Simulation summary

ordered Hf<sub>0.5</sub>Ti<sub>0.5</sub>O<sub>2</sub> (I-4m2, no. 119), -2.4% biaxial strain parallel to (001)
functional: GW (G0W0 from PBE)
calculated band-gap energy: 4.25 eV
lab value: Hf0.5Ti0.5O2 (orthorhombic, Pbcn): optical gap = 3.42 eV (film, as deposited, indirect allowed transition, XPS Hf:Ti 0.48:0.52, optical absorption)

Mg<sub>2</sub>AsCl (P3m1, no. 156), +2.4% biaxial strain parallel to (0001)
functional: DFT (PBEsol)
relative change in the (0001) interplanar spacing: -1.246 %

Li6PBi (P-6m2), -0.75% biaxial strain in the (0001) plane
functional: PBE0
calculated lowest direct bandgap: 2.307 eV

MgHfN<sub>2</sub> (I-42d, no. 122)
functional: DFT (PBEsol)
crystallographic density D<sub>x</sub>: 6.893 g/cm3
mean distance to the closest neighbouring atom: 2.064 Å
lattice constant a: 4.812 Å
cell parameter along the c axis: 9.606 Å
average of the 4 shortest interatomic distances from the Hf site: 2.046 Å

HfWO4 (P4/mmm), +1% biaxial strain in the (110) plane
functional: rSCAN
D(E) averaged from about 0.2 eV below to about 0.2 eV above E<sub>F</sub>: 0.684 states/eV per atom

ZrMo2N3 (P6322), -1.2% biaxial strain in the (11-20) plane
functional: DFT-LDA
volume: 10.2 Å3/atom

CoRh4Al5 (P4/m)
functional: PET-OMat-S (machine-learned potential)
Hill-averaged shear modulus G<sub>H</sub>: 93.14 GPa
polycrystalline Young's modulus (Hill): 239.4 GPa
single-crystal elastic constant C11: 306.7 GPa
single-crystal elastic constant C12: 113.5 GPa
single-crystal elastic constant C13: 136.6 GPa
single-crystal elastic constant C33: 283.3 GPa

SnCdO<sub>2</sub> (Pm, no. 6)
functional: HSE06@PBE
calculated lowest direct bandgap: 1.247 eV